Simulation summary

GaAl2Sb3 (Cc) by r2SCAN and r2SCAN+rVV10 (remark: signs depend on the cell's orientation) → electro-optic coefficient r33 -3.14 pm/V, electro-optic coefficient r21 -2.15 pm/V, electro-optic coefficient r62 -2.15 pm/V, electro-optic coefficient r11 2.14 pm/V, electro-optic coefficient r51 1.52 pm/V, electro-optic coefficient r42 1.51 pm/V